r2SCAN meta-GGA run on ThCaC3 [Cmcm] finished: density = 5.87 g/cm³, decomposition energy (negative if stable) = 184 meV per atom, cohesive energy Ec = 6.33 eV per atom, N(EF) = 0.25 per eV per atom
r2SCANh run on NbIrTi6Sr16O32 [P1] finished: total magnetic moment per atom = 0.00 Bohr magnetons per atom